First-principles data

Compound, Space group, Method, Calculated bandgap energy [eV]
monoclinic Pu(SO₄)(TeO₃), P2₁/c, hybrid DFT (HSE06), 3.11
monoclinic ScCrCl₆, C2, hybrid DFT (HSE06), 4.01